DFT results

BrClMn (space group Pmmn, #59)
functional: r2SCAN+rVV10
exfoliation energy: 12.6 meV Å⁻²